DFT results

1. InBGa4Al6Sb12 [Cm, no. 8]: DFT (PBEsol) formation energy per atom -0.03 eV atom⁻¹
2. O1-NiO2, two-dimensional structure, 2 monolayers: LDA+U CBM depth below vacuum 7.36 eV
3. Si3As3N [P63/m], (0001) surface, 7.7 Å film: DFT (PBEsol) computed minimum vertical band gap 0.622 eV
4. WNbS2Se2 [P-6m2, no. 187], arsenic-on-selenium substitution, As doping level: 12.5%: PBE+D3(BJ) lattice parameter a 3.246 Å, c lattice constant 12.50 Å, mean distance between the dopant and its 3 nearest neighbours 2.651 Å, relative variation of the volume per atom -0.718 %
5. GaP, thin (10-10)-oriented layer, approximately 10 Å thick: DFT (PBEsol) CBM depth below vacuum 3.93 eV
6. BaYAs [I4/mmm], (100) surface, 8.9 Å film: DFT (PBE) work function 2.13 eV
7. YScSi2O7 [C2, no. 5], gallium-on-silicon substitution, 1/6 substitution: vdW-DF-cx (remark: doubtful: it includes the strain energy of another functional's geometry) ΔE_sub 5.41 eV
8. HfSnS4 [I-4, no. 82], molybdenum-on-tin substitution, 1/5 substitution: HSE06@PBE computed largest energy gap near the Fermi level 1.358 eV, computed highest occupied to lowest unoccupied eigenvalue gap 0.532 eV, total magnetization of the cell 1.99 μ_B, max. atomic spin moment m_s 1.295 μ_B